First-principles data

cadmium pyroantimonate (Cd2Sb2O7) (space group No. 227), uniaxially strained by +3% along [001], zero transverse strain by PET-OMAD-S (machine-learned potential) => strain-induced change in total energy 8.438 meV/atom, uniaxial normal stress (compression negative) 7.179 GPa
MgHgO2 (space group No. 156) by rSCAN => V/N 14 Å³ per atom
delafossite copper(I) aluminate (space group No. 166) by rVV10 (remark: doubtful: it includes the strain energy of another functional's geometry) => formation energy from the elements -2.3 eV/atom
Ga2PAs (space group No. 216) by PBEsol => V/N 21 Å³ per atom
HfPt3Si4 (space group No. 6), uniaxial strain ε = +2.4% along [100] by PBE => V/N 16 Å³ per atom
epsilon-tantalum mononitride (space group No. 189), +1.5% equibiaxial strain in (10-10) by PBE => calculated bandgap 0.0 eV; vs experiment: unstrained TaN (ε, hexagonal, P-62m): band gap 0 eV (a metal, no gap)
Ni (space group Fm-3m), -0.75% biaxial strain in the (001) plane by PBE => calculated bandgap 0.0 eV; vs experiment: unstrained Ni (Fm-3m): band gap 0 eV (a metal, no gap)
SrZrSi2 (space group Amm2) by PBEsol => unit cell dimension a 3.772 angstrom, b 4.047 angstrom, c-axis lattice parameter 11.50 angstrom, theoretical density 4.445 g cm⁻³, mean distance to the closest neighbouring atom 2.665 angstrom